Computed values

elementary step cyclo[CH₂CH₂CH₂CHCHCH]* → 1,3-CHD* + H* over Mo(111), chd: 1,3-cyclohexadiene by optB88-vdW//rev-vdW-DF2 (remark: not checked against measurements) → surface reaction energy ΔE, each adsorbate in its own cell -0.37 eV
SiO₂ layer on the (001) surface of silicon, O atom (bonded to 2 Si at 1.62 to 1.63 Å with an angle of 131°; 3.3 Å from the defect's centre; 3.0 Å into the amorphous SiO2 from the interface) at a Si dangling bond (backed by three Si, a model of the Pb1 centre) with added SH (charge 0; 0.4 Å into the amorphous SiO2 from the interface) in a stack by hybrid DFT (HSE06) (remark: one small model of the interface) → ground-state intrinsic atomic orbital charge q_IAO of O -0.93 e
SnNb₃S₆ in P6₃22, #182, r²SCAN geometry by hybrid DFT (HSE06) → mean Fermi velocity v_F 4.54 ×10⁵ m/s
conversion of Al(N(CH₃)₂)3 and TaCl₅ into Al(N(CH₃)₂)3Cl and TaCl₄ (all adsorbed) on the aluminum-terminated (110) face of Al₃Ta by harmonic transition-state theory on RPBE//rev-vdW-DF2 (remark: the program warned about an electronic state) → base-10 logarithm of the per-site reverse rate constant in s⁻¹ at 300 °C and unit coverages -0.6
Si, substitutional Sn neighboring substitutional N, energetically preferred configuration in each charge state by DFT (r2SCAN) → lowest eigenvalue of the elastic dipole tensor in charge state -1, with the Fermi level at the VBM (positive for lattice expansion) -13.8 eV, median eigenvalue of P_ij for q = -1 and E_F = E_v (positive = lattice expansion) -13.8 eV, elastic dipole tensor, max. principal value (q = -1, E_F at VBM, > 0 for expansion) 4.2 eV
bond scission of adsorbed SiHF₃ that gives SiF₃* and H* on iridium (211) by optB88-vdW//rev-vdW-DF2 (remark: the same calculation in rev-vdW-DF2 missed its lab check; it probably has a faster way to split; DFT didn't follow the whole path) → activation energy from the adsorbed reactant 0.68 eV, energy of the activated complex relative to the reactant in the gas phase 0.34 eV
bare Cu2O(111), reaction Cu* + AlCl3(g) → [1 Al in Cu's place, with 2 Cl adsorbed]* + CuCl(g) at a top Cu atom (originally bonded to 1 O), 1.24 nm² cell by rev-vdW-DF2//r2SCAN+rVV10 (remark: not checked against measurements; a state may be metastable) → reaction energy of the conversion -1.04 eV
amorphous In-Ga-Zn oxide (In:Ga:Zn = 4:2:3), Zn atom (neighbours O at 1.98, 2.01, 2.03 and 2.05 Å; nearest metal Zn at 3.14 Å; 2.38 Å from the defect) at interstitial H (charge +1; as a hydroxyl; nearest metals Zn at 2.3 Å, Zn at 2.4 Å, Zn at 2.4 Å, In at 2.5 Å and Ga at 3.0 Å) by HSE06 on r2SCAN geometries (remark: such values missed their lab check; a learned potential made the glass) → nuclear quadrupole coupling constant C_Q of ⁶⁷Zn -14.2 MHz, EFG asymmetry parameter η 0.46
GaP in F-43m, in tension along [110], other stresses relaxed by DFT (r2SCAN) → Cauchy stress at 15% tensile strain 14.7 GPa, Cauchy stress at 17.5% tensile strain 15.8 GPa, Cauchy stress at 20% tensile strain 16.7 GPa, Cauchy stress at 22.5% tensile strain 17.3 GPa, Cauchy stress at 25% tensile strain 17.5 GPa, Cauchy stress at 27.5% tensile strain 17.4 GPa
amorphous InGaO_x (In/Ga = 1/1), Ga atom (with a share of the trapped electrons; neighbours O at 1.89, 1.90 and 1.92 Å; nearest metal Ga at 2.50 Å; 1.72 Å from the defect) at an O vacancy (charge 0; the missing O was bonded to 3 Ga; nearest metals Ga at 1.5 Å, Ga at 1.7 Å, Ga at 2.5 Å, In at 3.0 Å and Ga at 3.3 Å) by r2SCAN ΔSCF (remark: not checked against measurements; a learned potential made the glass) → core-electron binding energy shift ΔCEBE of Ga 2p from the Ga mean in the defect-free film -0.43 eV
Al(C2H5)2(MeCp) adsorbed on Al/Sc-terminated Al3Sc(111) by optB88-vdW//rev-vdW-DF2 (remark: the same calculation in rev-vdW-DF2 missed its lab check on binding energies) → ΔG of adsorption at 200 °C and a pressure of 10 Pa, harmonic adsorbate model -0.31 eV, ΔG of adsorption at 300 °C and a pressure of 10 Pa, harmonic adsorbate model -0.01 eV, ΔG of adsorption at 400 °C and a pressure of 10 Pa, harmonic adsorbate model 0.29 eV
sinoite (Si₂ON₂), Na on the Si site by DD-RSH-CAM (remark: this charge state isn't settled) → shortest Na–O bond length, q = -1 2.02 Å, off-center displacement of Na (charge state -1) 1.99 Å, shortest Na–O bond length, q = -2 1.96 Å, off-center displacement of Na (charge state -2) 0.50 Å, shortest Na–O bond length, q = -3 1.98 Å, off-center displacement of Na (charge state -3) 0.32 Å